First-principles data

When a defect pair of Ge replacing Y and Ge replacing Y in cubic Y2O3 (most stable configuration of each charge state) is calculated with HSE06 (remark: not checked against measurements), the transition level (0/2-) above E_v is 4.16 eV, the pressure coefficient of ε(0/-2) − E_V is 47 meV/GPa and the ∂(E_CBM − ε(0/-2))/∂P is -18 meV/GPa. We ran LDA on r²SCAN+rVV10 geometries on a free-standing Hf0.5Zr0.5O2 slab (parent phase: polar orthorhombic Pca21, orientation: (111), cation layers: 6) (polar axis c, Hf and Zr in alternate planes, with 1 × (OH⁻ added on the positive face and H⁺ added on the negative face), doped with 1 Ge for Hf per 45 Å² cell, dopants in the outermost cation layer at the polarization's negative face) (remark: not checked against measurements; includes a lasting rearrangement of the host) and found that its energy of solution of germanium from rutile GeO2, forming monoclinic HfO2 is 0.544 eV per Ge. We ran PBEsol on SrTiO3 (perovskite, 8 f.u. cell, 4 Pb in place of Sr) (one quasi-random atomic arrangement, vanishing stress tensor, symmetry P42mc, pseudo-cubic axes a, b, c from shortest to longest) (remark: the same calculation in PBEsol on the r2SCAN+rVV10 structure missed its lab check) and found that its optical dielectric constant ε_opt (E ∥ a) is 6.76, its ε_∞ (E ∥ b) is 6.76 and its optical permittivity ε_∞ along c is 6.27. When Co(iPr-dad)2 adsorbed on Si-terminated CoSi2(111) precovered with 6.1 Co per nm² (1.49 nm² cell, iPr-dad: 1,4-diisopropyl-1,4-diazabutadiene) is calculated with rev-vdW-DF2, the Co–C bond distance in the adsorbate is 2.08 angstrom, the Co–H bond distance in the adsorbate is 1.67 angstrom, the C–H bond distance in the adsorbate is 1.19 angstrom and the length of the longest Co-N bond within the adsorbed species is 1.95 angstrom.